[PBEsol] Al/Cu(111) (single adatom, 3% biaxial tensile strain) (remark: the same calculation in r2SCAN+rVV10 missed its lab check on metal adatoms): Eb of the adatom relative to the free atom (negative = bound) = -3.393 eV
[PBEsol] one Cu adatom on pseudomorphic 2 ML Cu/Pt(111) (remark: the same calculation in r2SCAN+rVV10 missed its lab check on metal adatoms; it's partly embedded in the top layer; the added element's arrangement is assumed): Eb of the adatom relative to the free atom (negative = bound) = -3.301 eV